KTlO$_{2}$ (R$\bar{3}$m); r2SCAN; average Bader charge of K 0.82 e; average Bader charge of Tl 1.50 e; average Bader charge of O -1.16 e